crystal; system; method; remark; result
amorphous ternary oxide containing indium and gallium in a mole ratio of 1 to 5; "O atom (bonded to 1 In and 2 Ga; 2.82 Å from the defect) at interstitial H (charge -1; as H on metal; nearest metals Ga at 1.6 Å, Ga at 2.3 Å, Ga at 2.4 Å, Ga at 2.9 Å and In at 3.2 Å)"; r²SCAN; "such values missed their lab check; a learned potential made the glass; usually not the lowest form at this charge"; "¹⁷O NMR quadrupolar coupling parameter C_Q 6.01 MHz; asymmetry parameter η of the electric field gradient tensor 0.46"
amorphous Ga-Zn oxide (Ga:Zn = 2:1); "O atom (bonded to 2 Ga and 2 Zn; 3.65 Å from the defect) at interstitial H (charge -1; as H on metal; nearest metals Ga at 1.6 Å, Ga at 2.7 Å, Zn at 2.8 Å, Zn at 3.0 Å and Ga at 3.0 Å)"; LAK on r²SCAN geometries; "such values missed their lab check; a learned potential made the glass; usually not the lowest form at this charge; includes a lasting rearrangement of the glass; the sign means little, as η is near 1"; ¹⁷O NMR quadrupolar coupling parameter C_Q -3.24 MHz
amorphous ternary oxide containing gallium and zinc in a mole ratio of 5 to 1; O atom (bonded to 2 Ga and 1 Zn at 1.85 to 2.02 Å), pristine structure from quench run 8; LAK on r²SCAN geometries; "such values missed their lab check; a learned potential made the glass"; ¹⁷O NMR quadrupolar coupling parameter C_Q 5.37 MHz
a-In–Ga–Zn–O with cation ratio In:Ga:Zn = 2:3:1; "O atom (bonded to 2 In, 1 Ga and 1 Zn; 3.54 Å from the defect) at interstitial H (charge +1; as a hydroxyl; nearest metals Ga at 2.3 Å, Zn at 2.5 Å, In at 2.6 Å, Ga at 3.0 Å and In at 3.2 Å)"; LAK on r²SCAN geometries; "such values missed their lab check; a learned potential made the glass"; ¹⁷O NMR quadrupolar coupling parameter C_Q -2.28 MHz